Calculated properties

PrRh2Si2 (I4/mmm), (100) surface, 4.0 Å film | SevenNet-l3i5 (machine-learned potential) | surface formation energy 1.48 J m⁻²
zinc-blende InP (F-43m), (110) surface, 6.2 Å film | r2SCAN+SOC (remark: doubtful: it includes the strain energy of another functional's geometry) | surface formation energy 0.77 J m⁻² [lab value: surface energy 0.86 J/m² ((110) face, fracture surface energy)]
Y$_{4}$Ag(101) surface (I4/mmm, #139), 6.9 Å film | SOGGA (remark: doubtful: it includes the strain energy of another functional's geometry) | surface formation energy 1.20 J m⁻²
CaYAgS$_{3}$(100) surface (P2$_{1}$/m, #11), 21.9 Å film | HSE06 | surface formation energy 0.84 J m⁻²
SrCu$_{2}$AsSb(100) surface (P4/nmm, #129), 6.6 Å film | HSE06 (remark: doubtful: it includes the strain energy of another functional's geometry) | surface formation energy 0.68 J m⁻²
Al2BPAs2 (P3m1), (11-20) surface, 5.6 Å film | r2SCAN | surface formation energy 0.49 J m⁻²
Ca$_{3}$Ga$_{4}$Si$_{2}$(110) surface (C2/m, #12), 7.8 Å film | PBEsol | surface formation energy 1.12 J m⁻²
ZnSe(11-20) surface (R3m, #160), 6.0 Å film | PET-MAD-S 1.6 (machine-learned potential) | surface formation energy 0.44 J m⁻² [lab value: ZnSe (F-43m): surface energy 0.6 J/m² ((110) face, fracture energy, fracture experiments)]
MnRhNiAl(110) surface (F-43m, #216), 4.1 Å film | TM (remark: doubtful: it includes the strain energy of another functional's geometry) | surface formation energy 2.29 J m⁻²
InAlNSb(11-20) surface (P3m1, #156), 7.8 Å film | PBEsol | surface formation energy 0.22 J m⁻²
Ga$_{2}$BAs$_{2}$Sb(100) surface (Imm2, #44), 7.8 Å film | PBEsol | surface formation energy 0.74 J m⁻²
VSnO$_{4}$(110) surface (I4$_{1}$md, #109), 9.2 Å film | LDA (remark: doubtful: it includes the strain energy of another functional's geometry) | surface formation energy 1.07 J m⁻²
Rh$_{3}$Pt$_{7}$(100) surface (C2/m, #12), 20.6 Å film | r2SCAN | surface formation energy 2.27 J m⁻²
Ti2Ni2AlBi (I-42d, tetragonal), (110) face, 6.2 Å film | MACE-MPA-0 (machine-learned potential) | surface formation energy 1.31 J m⁻²
MgYAl (P63/mmc), (10-10) surface, 8.7 Å film | HSEsol (remark: doubtful: it includes the strain energy of another functional's geometry) | surface formation energy 1.60 J m⁻²
Mg4Zr5 (I4/mmm), (100) surface, 4.7 Å film | HSE12s (remark: doubtful: it includes the strain energy of another functional's geometry) | surface formation energy 1.52 J m⁻²